Simulation summary

| Crystal | Space group | Method | Remark | Formation energy [eV/atom] |
|---|---|---|---|---|
| ordered Cd0.125Hg0.375Zn0.5Se | P3m1 | r2SCAN+SOC | doubtful: it includes the strain energy of another functional's geometry | -0.59 |
| Co6FeGa3 | P2_1/m | r²SCAN | - | -0.17 |
| C46H44N6S2 | P-1 | rev-vdW-DF2 | doubtful: it includes the strain energy of another functional's geometry | 0.02 |
| Au4Si | I4/m | PET-OMAD-S (machine-learned potential) | - | 0.05 |
| Ge2Pt2U | P4/nmm | DFT-LDA | doubtful: it includes the strain energy of another functional's geometry | -0.45 |
| IrMo3 | Pm-3n | RPA@r2SCAN | - | -0.11 |
| YNbNi2Sn2 | R3m | DFT-LDA | doubtful: it includes the strain energy of another functional's geometry | -0.58 |
| AsIn4N2P | Aem2 | PET-MAD-S 1.6 (machine-learned potential) | - | -0.14 |